{"compound": "NaNi2CoO4", "space_group": "No. 11", "method": "r2SCAN+U+rVV10", "mass density [g/cm³]": 5.98, "E_hull (compound itself excluded from the hull) [meV atom⁻¹]": 40}
{"compound": "CsLi2Sb", "space_group": "No. 166", "method": "r2SCAN+rVV10", "mass density [g/cm³]": 3.54, "E_hull (compound itself excluded from the hull) [meV atom⁻¹]": 80, "cohesive energy of the solid [eV per atom]": 2.33}